First-principles data

| Crystal | System | Method | Remark | Result |
|---|---|---|---|---|
| amorphous HfO$_2$ | Ga$_{Hf}$ center, site average, E$_F$ = 0 at the valence band edge, reference phases: Ga (α), Hf (hcp) | DFT (r2SCAN) | the same calculation in HSE06 failed its lab check; a learned potential made the glass | formation energy in charge state 0 7.35 eV; formation energy in charge state -1 7.74 eV; formation energy in charge state -2 12.06 eV; formation energy in charge state -3 15.17 eV |
| amorphous SrTiO$_3$ | In$_{Ti}$ center, mean over sites, Fermi level at the valence band's top, against tetragonal In and ω-Ti | DFT (r2SCAN) | the same calculation in HSE06 failed its lab check; a learned potential made the glass | formation energy in charge state 0 7.33 eV; formation energy in charge state -1 7.61 eV; formation energy in charge state -2 11.24 eV; formation energy in charge state -3 14.23 eV |
| amorphous Al$_2$O$_3$ | O$_{i}$ center, site mean, ε$_F$ = ε$_{VBM}$, chemical potential taken from the total energy of the O$_2$ molecule | hybrid DFT (HSE06) | this method failed its lab check; a learned potential made the glass | formation energy in charge state +1 0.32 eV; formation energy in charge state 0 1.01 eV; formation energy in charge state -1 3.20 eV; formation energy in charge state -2 4.94 eV |
| amorphous GeO$_2$ | Li$_{i}$ center, average over sites, Fermi level at the valence band maximum, chemical potential of Li set to bcc metal | DFT (r2SCAN) | the same calculation in HSE06 failed its lab check; a learned potential made the glass | formation energy in charge state +1 -5.17 eV; formation energy in charge state 0 -1.26 eV |